{"compound": "chalcopyrite ZnSiAs2", "space_group": "I-42d", "system": "temperature: 600, bands: hse06, doping: 20", "method": "Boltzmann transport with scattering in proportion to the density of states (r²SCAN's bands fitted to HSE06's, with spin-orbit coupling)", "Seebeck coefficient at 600 K and an electron concentration of 10²⁰ cm⁻³ with a scattering rate proportional to the density of states [μV K⁻¹]": -119, "Seebeck coefficient at 600 K and a hole concentration of 10²⁰ cm⁻³ (scattering rate proportional to the DOS) [μV K⁻¹]": 89}
{"compound": "strontium phosphide", "space_group": "#122", "system": "temperature: 600, bands: hse06, doping: 20", "method": "Boltzmann transport with scattering in proportion to the density of states (r²SCAN's bands fitted to HSE06's, with spin-orbit coupling)", "Seebeck coefficient at 600 K and an electron concentration of 10²⁰ cm⁻³ with a scattering rate proportional to the density of states [μV K⁻¹]": -20, "Seebeck coefficient at 600 K and a hole concentration of 10²⁰ cm⁻³ (scattering rate proportional to the DOS) [μV K⁻¹]": 170}